compound & symmetry & system & functional & remark & result \\
\hline
iPrOH adsorbed on amorphous SiO2 with 4.1 F per nm² & - & non-dissociative adsorption, θ = 0.69 nm⁻² & HSE06-D3//r2SCAN+rVV10 & not checked against measurements; one small patch, and a learned potential made the glass; the surface is metastable, as it has a lower form & adsorption energy (negative if bound) -0.58 eV \\
indium-doped wurtzite GaN (16.7% of cation sites) & - & no applied stress, one SQS realization with cell contents Ga40In8N48 & r2SCAN+rVV10 & - & density 6.351 g/cm³; effective polar phonon frequency (perpendicular to c) 536 cm-1; effective polar phonon frequency (along c) 512 cm-1 \\
Σ9 (114)[1-10] symmetric tilt grain boundary in rock-salt ZrN & - & - & r2SCAN + Landauer transport & this method missed its lab check on pure metals' clean boundaries; may not be converged & specific resistance of one spin channel alone (spin up) 5.98 fΩ m²; specific resistance of one spin channel alone (spin down) 6.57 fΩ m² \\
near-interfacial oxygen vacancy in the GeO2/Ge(001) system & - & site in the amorphous GeO2 film, 4.9 Å off interface 2, CN = 2 (Ge) & TASK & one site in one model; the same calculation in HSE06 missed its lab check & transition level above valence band of Ge (0/-2) 0.56 eV \\
polar orthorhombic (Pca21) Hf0.5Zr0.5O2 & - & (101) film at +3% biaxial strain, one quasi-random Hf16Zr16O64 cell, single domain, axis 1 the long one and 3 along the polarization as counted from fluorite & DFT-PBEsol & not checked against measurements; functionals disagree widely & piezoelectric constant e33 -2.31 C/m² \\
Au on W's site in free-standing monolayer 2H-WSe2 & - & - & DFT-HSE06 & such sites, shapes and spins missed their lab check & distance from the Au atom to its nearest neighbour, Se (charge +1) 2.48 Å; Bader charge of the Au atom (charge +1) 0.01 e; net spin moment (charge 0) 3 μB; distance from the Au atom to its nearest neighbour, Se (charge 0) 2.46 Å; Bader charge of the Au atom (charge 0) 0.04 e; distance from the Au atom to its nearest neighbour, Se (charge -1) 2.46 Å \\
formation of the CH2I⁺/CF3⁻ ion pair in electron collisions with free CF3CH2I molecules & - & parent molecule: 1,1,1-trifluoro-2-iodoethane & PBE0-D3(BJ)//ωB97X-D3(BJ) & not checked against measurements & thermochemical threshold energy at 0 K 10.89 eV \\
clean Ag(111) single-crystal surface & - & ordered monolayer of the thiol C6H6S (R-SH → RS* + ½ H2, R = phenyl) & r2SCAN+rVV10 on rev-vdW-DF2 geometries & not checked against measurements; without the metal adatoms that real thiolates bind; a small difference, which magnifies errors & reaction energy per added molecule (on going from 3.47 to 3.97 per nm², negative if favourable) -1.1 eV; reaction energy per added molecule (on going from 3.97 to 4.63 per nm², negative if favourable) -1.2 eV \\
the Σ3 (111)[1-10] symmetric tilt grain boundary in CsCl-type NiAl & - & pulled along its normal at 0 K with the lateral lattice held, 32-site bicrystal 4.0 Å across at its narrowest with boundaries 14 Å apart, 450 eV cutoff, strain counted from the clean bicrystal's length, tension positive & DFT-PBEsol & not fully relaxed & normal stress (at 20.25% strain) 17.0 GPa; normal stress (at 21% strain) 16.0 GPa \\
clean a-InGaZnO4 slab & - & C atom (in C5HF6O2; bonded to H and 2 C) of reacted hexafluoroacetylacetone (enol) (split into C5HF6O2 (on In and Zn) and H (on O)), θ = 0.86 nm⁻² & r2SCAN ΔSCF on r2SCAN+rVV10 geometries & not checked against measurements; one small patch, and a learned potential made the glass; other products may be lower & core-level C 1s binding-energy shift (relative to C bonded to H and 2 C in gaseous Hhfac) -0.81 eV; initial-state part of the C 1s shift (relative to C bonded to H and 2 C in gaseous Hhfac) 0.59 eV; final-state (screening) part of the C 1s shift (relative to C bonded to H and 2 C in gaseous Hhfac) -1.40 eV \\
substrate-free ZrO2 film 12 cation layers thick, cut parallel to the (101) plane of the non-polar Pbcn crystal & - & indices based on a 5.0 × 5.6 × 5.2 Å unit cell, bare surfaces & r2SCAN+rVV10 & not checked against measurements; the Pbcn crystal isn't quite a minimum; the film left that phase as it relaxed, and what it became depends on the search & mean bond length of O bound to 3 cations (at the surface) 2.19 Å; mean Bader charge of O bound to 3 cations (at the surface) -1.32 e \\
bare Mo(110) & - & inhibitor layer of butylphosphonic acid (bound by BuPO3H2 → PC4H10O3* + ½ H2), 1.54 nm² cell & r2SCAN+rVV10 & this method missed its lab check on layers' densities and losses & reaction energy per added molecule (from 0 to 0.7 per nm²) -3.11 eV; reaction energy per added molecule (from 0.7 to 1.3 per nm²) -3.07 eV; reaction energy per added molecule (from 1.3 to 2 per nm²) -3.09 eV; reaction energy per added molecule (from 2 to 2.6 per nm²) -3.05 eV; reaction energy per added molecule (from 2.6 to 3.3 per nm²) -3.13 eV; reaction energy per added molecule (from 3.3 to 3.9 per nm²) -3.44 eV \\
a-InGaO (In:Ga = 2:1) & - & O atom (neighbours Ga at 2.00 Å (which has 5 O), In at 2.08 Å (6 O), Ga at 2.14 Å (6 O), In at 2.19 Å (6 O)), quenched, defect-free, sample ID 2 & LAK ΔSCF on r2SCAN geometries & not checked against measurements; a learned potential made the glass & core-level O 1s binding-energy shift (relative to its element's mean in the defect-free film) 0.29 eV \\
Ge & Fd-3m & Si on Ge's site at the 30° Shockley partial, Burgers vector 1/6⟨112⟩, line along ⟨110⟩, glide plane (111), core structure: glide set, with its core atoms paired along the line, one defect per 16.1 Å of line & DFT-r2SCAN & this method missed its lab check in Si & binding energy to the dislocation (positive if they attract, Fermi level 0.09 eV above the valence band) 0.05 eV; binding energy to the dislocation (positive if they attract, Fermi level 0.23 eV above the valence band) 0.05 eV \\
bare InP(110) & - & C atom (in C2H6N; bonded to 3 H and N; one of 2 alike) of the adsorbed product of the step Hf(NMe2)4 → Hf(NMe2)3* + NMe2*, coverage 0.68 per nm² & r2SCAN ΔSCF on r2SCAN+rVV10 geometries & its lab check passed, but had no case like this; the product may have lower forms & core-level C 1s binding energy (from the vacuum level of the adsorbate-free surface, calibrated to one measured line) 289.60 eV \\
gas-phase ligand-exchange reaction RhCl3 + BH3 → RhHCl2 + BH2Cl & - & - & PW6B95-D3(BJ)//ωB97X-D3(BJ) & not checked against measurements; a ground state's spin is unsure & reaction enthalpy at 298 K -118.0 kJ/mol \\